Calculated properties

Q: What does r²SCAN+rVV10 give for CaRhSb₂ (R3m)?
A: The unscreened Drude plasma frequency ħω_p is 3.52 eV, the minimum principal-axis bare plasma energy ħω_p,min is 2.68 eV, the energy of the lowest-lying plasmon is 15.67 eV, the total solar absorptance of an opaque surface is 51 %, the fraction of daylight transmitted by a 10-nm-thick film is 31 % and the bandwidth of hyperbolic dispersion is 0.00 eV.

Task: estimate the r²SCAN result for BaPd2PtGa4 (R-3m).
Answer: unscreened Drude plasma frequency ħω_p 4.85 eV, minimum principal-axis bare plasma energy ħω_p,min 2.52 eV, energy of the lowest-lying plasmon 12.15 eV, −ε_1/ε_2 at 633 nm 0.46, total solar absorptance of an opaque surface 39 % and fraction of daylight transmitted by a 10-nm-thick film 39 %

Q: What does r²SCAN give for CaMg₁₄Si (Amm2)?
A: The unscreened Drude plasma frequency ħω_p is 4.39 eV, the minimum principal-axis bare plasma energy ħω_p,min is 4.10 eV, the energy of the lowest-lying plasmon is 11.32 eV, the −ε_1/ε_2 at 633 nm is 1.9, the total solar absorptance of an opaque surface is 16 % and the fraction of daylight transmitted by a 10-nm-thick film is 23 %.

Q: What does r²SCAN give for Ba₂Pd₃PtGa₄ (P-4m2)?
A: The unscreened Drude plasma frequency ħω_p is 4.35 eV, the minimum principal-axis bare plasma energy ħω_p,min is 2.88 eV, the energy of the lowest-lying plasmon is 11.53 eV, the −ε_1/ε_2 at 633 nm is 0.88, the total solar absorptance of an opaque surface is 33 % and the fraction of daylight transmitted by a 10-nm-thick film is 37 %.

Q: What does r²SCAN give for BiZrS2 (C2/c)?
A: The unscreened Drude plasma frequency ħω_p is 5.00 eV, the minimum principal-axis bare plasma energy ħω_p,min is 4.05 eV, the energy of the lowest-lying plasmon is 8.28 eV, the −ε_1/ε_2 at 633 nm is 0.12, the total solar absorptance of an opaque surface is 45 % and the fraction of daylight transmitted by a 10-nm-thick film is 52 %.

Task: estimate the r²SCAN result for Sr₂Pt₄AlSi₃ (P-4m2).
Answer: unscreened Drude plasma frequency ħω_p 4.48 eV, minimum principal-axis bare plasma energy ħω_p,min 2.82 eV, energy of the lowest-lying plasmon 15.39 eV, −ε_1/ε_2 at 633 nm 0.72, total solar absorptance of an opaque surface 35 % and fraction of daylight transmitted by a 10-nm-thick film 39 %

Q: What does r²SCAN give for LaPtAg₂ (Cmcm)?
A: The unscreened Drude plasma frequency ħω_p is 3.76 eV, the minimum principal-axis bare plasma energy ħω_p,min is 2.28 eV, the energy of the lowest-lying plasmon is 8.19 eV, the −ε_1/ε_2 at 633 nm is 0.09, the total solar absorptance of an opaque surface is 45 % and the fraction of daylight transmitted by a 10-nm-thick film is 30 %.

Task: estimate the r²SCAN result for Zr₅Co₂Rh (I4/mcm).
Answer: unscreened Drude plasma frequency ħω_p 2.42 eV, energy of the lowest-lying plasmon 16.37 eV, −ε_1/ε_2 at 633 nm 0.14, total solar absorptance of an opaque surface 37 %, fraction of daylight transmitted by a 10-nm-thick film 19 % and bandwidth of hyperbolic dispersion 0.00 eV

Task: estimate the r²SCAN result for SrRh₂Ga (R-3m).
Answer: unscreened Drude plasma frequency ħω_p 3.13 eV, minimum principal-axis bare plasma energy ħω_p,min 3.04 eV, energy of the lowest-lying plasmon 11.93 eV, −ε_1/ε_2 at 633 nm 0.44, total solar absorptance of an opaque surface 38 % and fraction of daylight transmitted by a 10-nm-thick film 28 %

Q: What does r²SCAN give for Mg2Rh3Ir3B4 (Pm)?
A: The unscreened Drude plasma frequency ħω_p is 4.16 eV, the minimum principal-axis bare plasma energy ħω_p,min is 3.81 eV, the energy of the lowest-lying plasmon is 17.67 eV, the total solar absorptance of an opaque surface is 50 %, the fraction of daylight transmitted by a 10-nm-thick film is 28 % and the bandwidth of hyperbolic dispersion is 0.00 eV.

Q: What does r²SCAN give for ordered Mg₀.₆₂₅Hg₀.₃₇₅ (P6₃/mcm)?
A: The unscreened Drude plasma frequency ħω_p is 5.35 eV, the minimum principal-axis bare plasma energy ħω_p,min is 5.15 eV, the energy of the lowest-lying plasmon is 10.13 eV, the −ε_1/ε_2 at 633 nm is 1.2, the total solar absorptance of an opaque surface is 19 % and the fraction of daylight transmitted by a 10-nm-thick film is 18 %.

Q: What does r²SCAN give for La₆AlSi₂ (Immm)?
A: The unscreened Drude plasma frequency ħω_p is 1.56 eV, the minimum principal-axis bare plasma energy ħω_p,min is 1.26 eV, the energy of the lowest-lying plasmon is 12.10 eV, the −ε_1/ε_2 at 633 nm is 0.11, the total solar absorptance of an opaque surface is 41 % and the fraction of daylight transmitted by a 10-nm-thick film is 23 %.